Q: What does DFT-PBEsol give for MoZn2 in P63/mmc?
A: The volume is 13.5 Å³ per atom.

Task: estimate the DFT-r2SCAN result for LiAg4Au4 in I4/mmm, #139.
Answer: magnetic moment 0.00 μB per atom

Q: What does Boltzmann equation in r2SCAN+rVV10 give for ordered CuInTe1.5S0.5 in C2, #5?
A: The share of the lattice thermal conductivity that is tunnelling between modes at 300 K by the Boltzmann equation in r2SCAN is 1.27 %, the ratio of the best direction's lattice thermal conductivity to the worst's at 300 K by the Boltzmann equation in r2SCAN is 1.08, the lattice thermal conductivity in its worst direction at 300 K by the Boltzmann equation in r2SCAN is 5.40 W/(m K), the mean width of the phonons, as a share of their frequency, at 300 K by the Boltzmann equation in r2SCAN is 1.62 % and the mean lattice thermal conductivity in r2SCAN with dispersion forces at 300 K is 5.6 W/(m K).

Q: What does PBE0 give for MgSi4(CN2)3N4 in P2, #3?
A: The theoretical least direct gap is 6.32 eV, the density is 2.16 g/cm³ and the energy above competing phases is 101 meV/atom.

Q: What does DFT-r2SCAN give for Pd2CuZn2Al in Pmc21?
A: The density is 8.83 g/cm³, the energy above competing phases is 30 meV/atom, the cohesive energy is 3.62 eV/atom and the states at Fermi level is 0.30 per eV per atom.

Q: What does DFT-r2SCAN give for Ca2Lu3Zn2N5 in I4/mmm?
A: The bulk modulus is 112 GPa.

Q: What does DFT-r2SCAN give for MnAu3 in Pm-3m?
A: The shear modulus is 25 GPa and the Young's modulus is 69 GPa.

Task: estimate the r2SCAN with the gap of HSE06, with independent particles result for TaVIr2Ge2 in P-4m2, #115.
Answer: film's extinction coefficient k at 365 nm 2.55 and film's refractive index n at 365 nm 3.75

Task: estimate the DFT-HSE06 result for CuMg3O4 in P4122.
Answer: frequency of the strongest infrared line in HSE06 439 cm⁻¹, strength of the strongest infrared line in HSE06 2726 km/mol per formula unit, strength per volume of all the infrared lines in HSE06 64.27 km/mol per Å³, share of the strongest infrared line in the strength of all, in HSE06 57 % and highest vibration at Γ, without the longitudinal shift, in HSE06 601 cm⁻¹

Q: What does DFT-r2SCAN give for TiNb in Cmmm, #65?
A: The largest atomic moment is 0.81 μB, the magnetisation is 0.38 T, the size of the spin polarisation at Fermi level is 19 % and the lead of parallel spins over the best other order is 8 meV per magnetic atom.

Q: What does DFT-r2SCAN give for YGeSbTe4 in Pnma, #62?
A: The magnetic moment is 0.00 μB per atom.

Q: What does r2SCAN+U give for BaPb3Fe2Nb2O12 in P4_2nm, #102?
A: The theoretical band gap is 2.22 eV.